| formula | symmetry | system | experiment | functional | result |
|---|---|---|---|---|---|
| D022 TiAl3 | - | - | TiAl3 (I4/mmm): resistivity = 20 μΩ cm (film, approximate value) | r2SCAN meta-GGA | phonon resistivity ρph perpendicular to c at room temperature 9.276 μΩ-cm; ρc (phonon-limited, 300 K) 10.11 μΩ-cm; EPC constant λ 0.169; electron mean free path (EMFP) at room temperature 15.99 nm |
| CoAl | Pm-3m, no. 221 | fixed RuAl cell | - | DFT (PBEsol) | mean NN distance 2.577 Å; average distance from the Co site to its 8 nearest neighbors 2.577 Å |
| delta-WN | - | - | WN (phase not stated): Young's modulus = 390 GPa (single crystal) | DFT (PBEsol) | electronic density of states near the Fermi level (within about 0.2 eV) 0.494 states/eV per atom; mean magnitude of the group velocity on the Fermi surface 7.260 10⁵ m/s; Voigt–Reuss–Hill shear modulus 180.7 GPa; E_VRH 472.5 GPa; second-order elastic constant C11 688.9 GPa; second-order elastic constant C12 213.1 GPa |
| In2BP3 | I-4m2, no. 119 | - | - | DFT (PBEsol) | Voigt–Reuss–Hill shear modulus 40.12 GPa; E_VRH 104.1 GPa; second-order elastic constant C11 141.7 GPa; second-order elastic constant C12 39.39 GPa; second-order elastic constant C13 65.23 GPa |